First-principles data

We ran MACE-MPA-0 (machine-learned potential) on monoclinic Pt₂NiRu₅ [C2/m, no. 12] and found that its B_0 is 303 GPa. We ran hybrid DFT (HSE06) on MgIn2SeSTe2 [P1] and found that its B_0 is 27 GPa. We ran PET-OMat-S (machine-learned potential) on NiAu5 [C2/m] and found that its B_0 is 142 GPa. When tetragonal Cd₅Pd₄ [I4/mmm, no. 139] is calculated with MACE-MPA-0 (machine-learned potential), the B_0 is 87 GPa. When tetragonal VTiTa₃C₅ [I4mm, no. 107] is calculated with DFT (PBEsol), the B_0 is 322 GPa. When CoAuIn [P3m1] is calculated with DFT (PBEsol), the B_0 is 140 GPa. When hexagonal Zn₃Au₂PdZr₃ [P-62m, no. 189] is calculated with MACE-MPA-0 (machine-learned potential), the B_0 is 117 GPa. We ran DFT (r2SCAN) on monoclinic RuFe₃P₄ [C2, no. 5] and found that its B_0 is 212 GPa.